Task: estimate the PBE+D3 result for Li2CuTeS3I (Cm) (-1% biaxial strain in the (010) plane).
Answer: average electron effective mass 0.36 m_0

Q: What does r²SCAN give for orthorhombic ordered Ge$_{0.75}$Si$_{0.25}$O$_2$ (No. 65) ((100)-plane biaxial strain: +1%)?
A: The average electron effective mass is 0.29 m_0.

Task: estimate the PBEsol result for trigonal BaBeSe$_2$ (No. 156).
Answer: average electron effective mass 0.22 m_0

Q: What does PBE+D4 give for a sheet of Al4TeSe2S?
A: The average electron effective mass is 0.46 m_0.

Task: estimate the r²SCAN result for rutile titanium(IV) oxide ((001)-plane biaxial strain: +1.5%) (remark: doubtful).
Answer: average electron effective mass 0.87 m_0
As measured, unstrained TiO2 (anatase, I41/amd) has an electron mass of 1 m_e (single crystal).

Q: What does PBE give for rhombohedral boron subarsenide (No. 166)?
A: The average electron effective mass is 0.25 m_0.

Q: What does GLLB-SC give for a free-standing 2D crystal of ordered In$_{0.5}$Ga$_{0.5}$S$_{0.5}$Se$_{0.5}$ (under an in-plane biaxial strain of -0.5%)?
A: The average electron effective mass is 0.25 m_0.

Task: estimate the r²SCAN result for MgO (Fm-3m) (at 6 GPa).
Answer: average electron effective mass 0.38 m_0

Task: estimate the MS2 result for monoclinic GeSi$_2$O$_6$ (No. 5).
Answer: average electron effective mass 0.53 m_0

Q: What does GLLB-SC give for orthorhombic ordered Hf$_{0.25}$Ti$_{0.75}$O$_2$ (No. 65) ((100)-plane biaxial strain: -1.5%)?
A: The average electron effective mass is 1.03 m_0.

Q: What does LDA give for monoclinic Al$_6$PAs$_5$ (No. 6) ((001)-plane biaxial strain: -3%)?
A: The average electron effective mass is 0.30 m_0.

Q: What does LDA give for trigonal Ga$_6$AsN$_5$ (No. 157)?
A: The average electron effective mass is 0.10 m_0.

Task: estimate the r2SCAN+D4 result for cristobalite-type boron orthophosphate (No. 82) ([100] axis strained uniaxially by -0.5%).
Answer: average electron effective mass 0.56 m_0

Q: What does PBEsol give for trigonal BaMg$_2$P$_2$ (No. 164)?
A: The average electron effective mass is 0.38 m_0.

Task: estimate the optB88-vdW result for orthorhombic Al$_3$B$_5$P$_8$ (No. 25).
Answer: average electron effective mass 0.30 m_0

Task: estimate the PBE result for monoclinic ordered Mg$_{0.5}$Zn$_{0.5}$O (No. 6) ((001)-plane biaxial strain: -0.75%).
Answer: average electron effective mass 0.27 m_0